DFT results

When CaNdTe<sub>2</sub> (calcium neodymium telluride) in P4/nmm is calculated with r2SCAN, the D<sub>calc</sub> is 5.68 g/cm^3, the ΔE vs. competing phases is -2 meV/atom and the density of states at the Fermi level is 0.22 per eV per atom.
When FeB-type zirconium monogermanide is calculated with r2SCAN+rVV10, the modulus of rigidity is 78 GPa and the E-modulus is 197 GPa.
When K<sub>3</sub>Mg<sub>2</sub>Cl<sub>7</sub> (potassium magnesium chloride) in I4/mmm is calculated with r2SCAN+rVV10, the modulus of rigidity is 15 GPa and the E-modulus is 39 GPa.
When Ba<sub>4</sub>Te<sub>3</sub> (barium telluride) in I-43d is calculated with r2SCAN, the net magnetization is 0.3 μB per atom.